DFT (r2SCAN) run on orthorhombic Nb₁₄WFe (Cmmm) finished: average Bader charge of Nb = 0.12 e, average Bader charge of W = -1.00 e, average Bader charge of Fe = -0.67 e
DFT (r2SCAN) run on hexagonal Y₃NiAlS₇ (P6₃) finished: average Bader charge of Y = 2.06 e, average Bader charge of Ni = 0.81 e, average Bader charge of Al = 2.36 e, average Bader charge of S = -1.34 e